Simulation summary

According to DFT-r2SCAN, cubic perovskite rubidium calcium fluoride has an energy separation between the two highest valence bands of 0.00 eV.

According to DFT-r2SCAN, Ba3ThZr2O9 (P-3m1) has an energy separation between the two highest valence bands of 0.03 eV.

At the DFT-r2SCAN level, Sn3Ca2O8 (P63mc, no. 186) shows an energy separation between the two highest valence bands of 0.00 eV.

According to DFT-r2SCAN, VHgAsO6 (P312, no. 149) has an energy separation between the two highest valence bands of 0.60 eV.